Ni$_2$Ta$_9$S$_6$ (P-62m), (10-10)-oriented surface, terminated by half a layer of TaS$_2$ over Ta / r2SCAN meta-GGA / workfunction 4.21 eV